Simulation summary

[r2SCAN+rVV10] α-quartz SiO2(10-10) with 7.6 × 10¹⁴ vicinal silanols cm⁻², etch step (*O)3SiF + HF(g) + NH3(g) → (*O)2SiF2 + *OH + NH3(g) (HF breaking the Si-O back bond, with NH3 as the proton's relay), A_cell = 1.31 nm² (remark: not checked against measurements; a proton is already shared or passed in the adsorbed state; the reference surface relaxed to a lower form): E_coads (both molecules before reaction, negative when bound) = -2.10 eV
[HSE06-D3(BJ)//r2SCAN+rVV10] β-Si3N4(0001) with 6.0 NH2 and 6.0 NH per nm², etch step (*N)2(*NH)Si(NH2) + HF(g) + H2O(g) → (*N)(*NH)SiF(NH2) + *NH + H2O(g) (HF breaking the Si-N back bond (to *N), with H2O as the proton's relay), 1.50 nm² cell (remark: not checked against measurements): E_coads of both molecules before reaction (negative if bound) = -1.37 eV, ΔE_r from isolated reactants to desorbed products = 0.73 eV, reaction energy from the separated reactants to the separated products, at the best site found = -0.21 eV, energy of reaction from the isolated reactants to the adsorbed products, without desorption = 0.19 eV
[HSE06-D3(BJ)//r2SCAN+rVV10] Si0.5Ge0.5(100)-2×1 with one H saturating the dangling bond of each dimer atom, etch step (*Ge)(*GeH)(*Si)Si(OH) + H2O(g) + H2O(g) → (*Ge)(*Si)Si(OH)2 + *GeH2 + H2O(g) (H2O breaking the Si-Ge dimer bond, with a second H2O as the proton's relay), Si site with initial bond lengths Si–O 1.66 Å, Si–Si 2.36 Å, Si–Ge 2.40 and 2.46 Å, cleavage of the 2.46 Å bond, 1.22 nm² surface cell (remark: not checked against measurements; one random arrangement of the alloy): E_coads (both molecules before reaction, negative when bound) = -0.86 eV, relative energy of the separated products (separated reactants = 0) = -0.92 eV, ΔE_rxn from isolated reactants to adsorbed products (before desorption) = -1.14 eV, desorption energy of the gas-phase product = 0.21 eV